{"formula": "TiHfPbSrO₆", "sg": "Pmm2", "case": "ε_[100] = -1.2%, uniaxial", "xc": "DFT-LDA", "theoretical minimum direct energy gap [eV]": 2.796}
{"formula": "MoNbSe₂Te₂", "sg": "P6̄m2", "xc": "PBE+D3(BJ)", "volume [Å³/atom]": 22}
{"formula": "HfPbO₂S", "sg": "Pmm2", "case": "at 4 GPa", "xc": "MACE-MPA-0 (machine-learned potential)", "volume [Å³/atom]": 17}
{"formula": "rutile ferrous fluoride", "sg": "P4₂/mnm", "xc": "GGA-PBE", "remark": "doubtful: it relaxed to a cell whose proportions differ from the given one's by over 8%", "theoretical minimum direct energy gap [eV]": 0.406}
{"formula": "Al₄PN₃", "sg": "P4̄3m", "xc": "r2SCAN+D3(BJ)", "Voigt–Reuss–Hill shear modulus [GPa]": 96.05, "Hill Young's modulus EH [GPa]": 241.8, "C11 [GPa]": 246.8, "C12 [GPa]": 127.0, "C44 [GPa]": 131.9, "VRH Poisson's ratio": 0.259}
{"formula": "Li7TaO6", "sg": "R3", "xc": "GGA-PBE", "unit-cell parameter a [Å]": 5.573, "cell length c [Å]": 14.71, "volumetric mass density [g cm⁻³]": 4.098, "average distance from each atom to its closest neighbor [Å]": 1.936, "minimum distance from Ta to its nearest neighbors [Å]": 1.998, "distance from Ta to its farthest first-shell neighbor [Å]": 2.047}
{"formula": "GaBP₂", "sg": "P3m1", "case": "uniaxial ε_[0001] = +2%, ε⊥ = 0", "xc": "GGA-PBE", "theoretical band gap [eV]": 0.3}
{"formula": "ordered TiS₀.₅SeTe₀.₅", "sg": "P3m1", "case": "-1.5% equibiaxial strain in (0001)", "xc": "rev-vdW-DF2", "unit-cell parameter a [Å]": 3.430, "cell length c [Å]": 13.04, "volumetric mass density [g cm⁻³]": 5.166, "average distance from each atom to its closest neighbor [Å]": 2.551, "minimum distance from Te to its nearest neighbors [Å]": 2.813, "distance from Te to its farthest first-shell neighbor [Å]": 2.813}
{"formula": "ordered GaTe₀.₂₅Se₀.₇₅", "sg": "P3m1", "case": "-2% equibiaxial strain in (0001)", "xc": "r2SCAN+D4", "theoretical minimum direct energy gap [eV]": 1.095}
{"formula": "ordered VW₀.₅Mo₀.₅S₄", "sg": "Pmm2", "case": "+0.8% equibiaxial strain in (010)", "xc": "PBE+D3(BJ)", "volume [Å³/atom]": 17}
{"formula": "VMnO₃F₂", "sg": "P2₁/m", "xc": "PBE+U", "formation enthalpy [eV atom⁻¹]": -2.4}
{"formula": "dichromium tritelluride", "sg": "R3̄", "xc": "AM05", "remark": "doubtful: it includes the strain energy of another functional's geometry", "formation enthalpy [eV atom⁻¹]": -0.1}